First-principles data

Formula & Symmetry & Functional & Remark & Energy of mixing from Pb2HfZrO6 and Sr2HfZrO6 in the R3m structure [meV/atom] \\
\hline
SrPbHfZrO6 & R3m & PBE & doubtful: the cell and its end members may not have kept one structure & 2.943 \\